Task: estimate the Hartree-Fock result for trigonal AgCl6IrK2 (P-3m1) (uniaxial strain ∥ [1-100]: +0.5%).
Answer: volume 33.9 Å³/atom